Calculated properties

With r2SCAN+rVV10, we obtain for ZrNb2O6F2 (Cm, no. 8) a volume per atom of 12.9 Å3/atom. Calculations on Mo5Ge3C (P63/mcm) with DFT (r2SCAN) yield a volume per atom of 14.0 Å3/atom. Calculations on SrBi2Al2O7 (I4/mmm, no. 139) with DFT (r2SCAN) yield a volume per atom of 11.7 Å3/atom. With r2SCAN+rVV10, we obtain for GeBrF5 (C2/c, no. 15) a volume per atom of 16.0 Å3/atom. With DFT (r2SCAN), we obtain for BaRhSn3 (I4mm, no. 107) a volume per atom of 26.6 Å3/atom. Calculations on CuBe2BS4 (Pmn2_1, no. 31) with hybrid DFT (HSE06) yield a volume per atom of 14.3 Å3/atom. With r2SCAN+U, we obtain for perovskite KNiF3 (Pm-3m) a volume per atom of 12.9 Å3/atom. Calculations on LiTiIrPt (F-43m, no. 216) with DFT (r2SCAN) yield a volume per atom of 13.7 Å3/atom.